{"compound": "Ca3ScAlSb4", "space_group": "Pnma", "method": "r2SCAN+rVV10", "volume [Å³ per atom]": 28.6}
{"compound": "pyrochlore Mn2Sc2O7", "method": "r²SCAN", "formation energy [eV per atom]": -2.87}
{"compound": "orthorhombic calcium chloride", "space_group": "Pnnm", "method": "r²SCAN", "relative energy of the rutile form [meV per atom]": 1}
{"compound": "Cs2HgS2", "space_group": "C2/m", "method": "r2SCAN+rVV10", "volume [Å³ per atom]": 36.7}
{"compound": "Ba5Zr2P3", "space_group": "P21/c", "method": "r²SCAN", "largest atomic moment [μB]": 0.07, "magnetisation [T]": 0.01, "size of the spin polarisation at Fermi level [%]": 14}
{"compound": "ordered AgThNTe0.5Se0.5(103) surface", "space_group": "P4/nmm", "method": "r²SCAN", "surface energy [J/m²]": 0.82}
{"compound": "ScAlP", "space_group": "Cmcm", "method": "r2SCAN+rVV10", "volume [Å³ per atom]": 16.4}
{"compound": "YIn4N5", "space_group": "P63mc", "method": "r²SCAN", "density [g/cm³]": 6.60, "energy above competing phases [meV/atom]": 57, "cohesive energy [eV/atom]": 4.18}
{"compound": "V2MoO8", "space_group": "P-1", "system": "no spin", "method": "r2SCAN+rVV10", "formation energy [eV per atom]": -2.31}
{"compound": "YScHfSe5", "space_group": "C2", "method": "a learned potential, harmonic, on a structure that the potential relaxed and DFT didn't", "lowest optical phonon at Γ (negative if imaginary) by a learned potential [cm⁻¹]": 10, "highest phonon at Γ without the LO shift by a learned potential [cm⁻¹]": 294, "lowest phonon among the waves that double the cell (negative if imaginary) by a learned potential [cm⁻¹]": 3, "most imaginary phonon (negative, or 0 if there is none) by a learned potential [cm⁻¹]": 0, "top of the phonon spectrum by a learned potential [cm⁻¹]": 309, "mean phonon frequency by a learned potential [cm⁻¹]": 151}
{"compound": "Ca2Y2O5", "space_group": "Pbam", "method": "r²SCAN", "density [g/cm³]": 4.40, "energy above competing phases [meV/atom]": 55, "cohesive energy [eV/atom]": 6.48}
{"compound": "Mg4V7Tc5O24", "space_group": "R3", "method": "r²SCAN", "magnetic moment [μB per atom]": 0.00}